First-principles data

formula	symmetry	functional	E_onset (direct absorption, α = 1/μm) [eV]	theoretical absorption edge offset above E_g [eV]	E_onset (direct absorption, α = 10/μm) [eV]	α_dir(589 nm) [per μm]	photovoltaic efficiency limit of a 0.5 μm film from direct optical transitions [%]
orthorhombic CCl2F2	Fdd2	r²SCAN+rVV10 shifted to the HSE06 gap	7.31	0.04	7.61	0.00	0.0